Computed values

| Crystal | Symmetry | Case | Theory | ⁶⁹Ga quadrupole coupling constant [MHz] | Atomic spin population (Voronoi partitioning) [electrons] |
|---|---|---|---|---|---|
| wurtzite GaN | P63mc | Al on Ga's site next to Li on Ga's site, charge 0, spin 1, about C1 symmetry, nucleus: Ga with 4 N at 1.92 to 1.94 Å, 1.94 Å from the atom with the most spin | PBEsol on HSE06 geometries | 9.35 | -0.001 |